GeO2, Cl migration by the interstitial mechanism, α-quartz, charge -1 | r²SCAN (remark: this method missed its lab check) | migration energy along the [0 0 1] direction: 0.15 eV
3C-SiC, interstitial chlorine diffusion, singly positive | CCSD(T) embedded in RPA+ (remark: The region's orbitals weren't clearly set apart from the rest in both structures, so the two regions may not be alike; this method missed its lab check) | migration energy barrier for 3D percolation: 1.75 eV
InGaAs2, Pt migration by the interstitial mechanism, ordered zinc-blende, charge +1, unpaired electrons: 1 | r²SCAN (remark: The search reached its limit of time before it had tried every likely hop, so a lower path is likelier than usual) | migration barrier at least along [1 -1 0]: 0.74 eV
β-Ga2O3, interstitial tin diffusion, doubly positive | HSE06 (remark: this method missed its lab check) | migration energy along the [0 1 0] direction: 1.09 eV
diamond-cubic C, interstitial antimony diffusion, singly positive, unpaired electrons: 2 | RPA+ on HSE06's orbitals (remark: The final single points moved r2SCAN's barrier by +0.16 eV, so it depends on the k-points, or on which electronic state a run finds; If the spin changes on the way, to 0 unpaired electrons, the barrier in r2SCAN could be as low as 5.20 eV; If the spin changes on the way, to 0 unpaired electrons, the barrier in HSE06 could be as low as 5.27 eV; In earlier runs, with structures that HSE06 relaxed itself, its barrier was 6.43 eV, so r2SCAN's may not suit this or the later methods; HSE06's own value at that k-point differs by 0.68 eV from that with the cell's usual sampling, so the defect's levels disperse or its state differs; The program warned of gap_may_close and lost_moment) | migration energy barrier for 3D percolation: 6.68 eV
Sr2GeO4 (space group P21/c), strontium vacancy (V_Sr) diffusion, ion charge: 2, path: the easiest | HSE06 on a learned potential's paths | migration barrier: 1.65 eV
aluminum nitride AlN, interstitial silver diffusion, singly positive | HSE06 (remark: this method missed its lab check) | activation energy for migration in the (0 0 1) plane: 0.90 eV
zinc telluride ZnTe, interstitial boron diffusion, singly positive | RPA+ on r2SCAN's orbitals (remark: this method missed its lab check) | migration energy barrier for 3D percolation: 0.70 eV